Simulation summary

[PBEsol] BaLuTe₂F (P4/mmm, tetragonal) (remark: without LO-TO splitting): ω_max(Γ) = 376 1/cm